DFT results

formula	space group	case	functional	remark	engineering shear strain at peak shear stress [%]
MoSi2	No. 139	C11b, [100](010) shear, all other σij = 0	r²SCAN	not checked against measurements; in r2SCAN an instability sets in before the peak	28